Calculated properties

BiCuSe2 [R-3m] / DFT (r2SCAN) / volume per atom 22.4 A^3/atom